[r²SCAN+rVV10] bare CoSi2(111) slab whose topmost trilayer is Si–Co–Si, Mo atom (in Cl2MoO; bonded to O and 2 Cl, and to 3 Si and 2 Co of the surface) of reacted MoOCl4 (split into Cl2MoO (on Co and Si), Cl (on Si) and Cl (on Co and Si)), coverage 0.91 × 10¹⁴ cm⁻² (remark: other products may be lower): Mo-O bond distance = 1.99 Å, length of the shortest molybdenum–chlorine bond = 2.29 Å, longest Mo-Cl bond distance = 2.76 Å, minimum Mo–Si bond distance to the substrate = 2.49 Å, largest Mo(adsorbate)–Si(surface) bond distance = 2.56 Å, minimum Mo–Co bond distance to the substrate = 2.59 Å